First-principles data

We ran HSE06 on O substituting for S in La8AsTe4S3 in R-3m (1 in 6) and found that its DOS near EF (about ±0.4 eV) is 0.323 states/eV per atom.